Computed values

DFT-PBEsol predicts that an isolated sheet of stannous selenide (SnSe) (isotropic in-plane strain of +3%) has a calculated band gap of 0.9 eV.

DFT-HSE06 gives Pt3SiGe4 (Pm, no. 6) a DOS near E_F (about ±0.2 eV) of 0.235 states/eV per atom.